Calculated properties

Compound  Space group  Case  Functional  Result
ZnAl5O8  F-43m  -  r²SCAN  bulk elastic modulus 202 GPa
Ta2Mo intermetallic  I4/mmm  (105) slab  r²SCAN  work function 4.33 eV
Cu2MgS2Se2Si  Pmn21  element: S  BSE on r2SCAN  BSE core-exciton binding energy of the first S K-edge peak -0.9 eV; linear dichroism in S K-edge XAS 0.17 Mb
CaMg4Cd2 intermetallic  P42/mnm  -  r²SCAN  ρ_calc 3.51 g/cm³; energy above the convex hull of competing phases 8 meV atom⁻¹; E_coh per atom 1.73 eV/atom; density of states at the Fermi energy 0.51 per eV per atom
KCuZrSe3 (potassium copper zirconium selenide)  Cmcm  -  r²SCAN  ρ_calc 4.90 g/cm³; energy above the convex hull of competing phases -57 meV atom⁻¹; E_coh per atom 4.33 eV/atom
AsGePZn  I212121  -  HSE  theoretical smallest valence-to-conduction band separation at the same k-point 1.68 eV; theoretical band gap with SOC 1.59 eV
Ba3ClO2  P-3m1  -  r²SCAN  formation energy per atom -2.54 eV/atom
B2 YAu  Pm-3m  -  r²SCAN  bulk elastic modulus 95 GPa
Hf3ZrO8  P1  -  r²SCAN  ρ_calc 9.33 g/cm³; energy above the convex hull of competing phases 20 meV atom⁻¹; E_coh per atom 7.73 eV/atom
Zr3Sn4Sb2 (zirconium tin antimonide)  C2  gap: HSE06  r2SCAN, with independent particles  thickness giving an optical density (OD) of 3 at a wavelength of 193 nm 38 nm; refractive index n of the film at 193 nm 1.07; k (film, λ = 193 nm) 2.90
Bi3TaO8 (bismuth tantalum oxide)  Pc  -  HSE  theoretical smallest valence-to-conduction band separation at the same k-point 2.72 eV; theoretical band gap with SOC 2.36 eV
Ge2Mg6Si  Immm  -  r²SCAN  ρ_calc 2.75 g/cm³; energy above the convex hull of competing phases 0 meV atom⁻¹; E_coh per atom 2.82 eV/atom
MgSO4  Cmcm  -  HSE  theoretical VBM–CBM gap 7.93 eV
V2InC (vanadium indium carbide)  P63/mmc  -  r²SCAN  minimum eigenvalue of the electron-phonon resistivity tensor ρ_e-ph at 300 K 23.63 μΩ cm
Ti5GaSb3 (titanium gallium antimonide)  P63/mcm  (0001) slab  r²SCAN  work function 3.64 eV
NaLi2Ag2 intermetallic  P4/mmm  (211) slab  r²SCAN  γ_surf 0.49 J m⁻²